Computed values

| compound | case | method | remark | band position (harmonic approximation) [cm^-1] |
|---|---|---|---|---|
| α-cristobalite SiO2(101) with 4.9 single silanols per nm² | band of the Si-O stretch of OH bonded to Hf and Si (mixed with the C-C stretch of CH3 bonded to C; one mode per cell) at the reacting site after the step O-H* + Hf(OiPr)4 → O-Hf(OiPr)3* + iPrOH, 1.6 nm² cell | r2SCAN+rVV10 | such values missed their lab check in r2SCAN+rVV10; the product may have lower forms | 868 |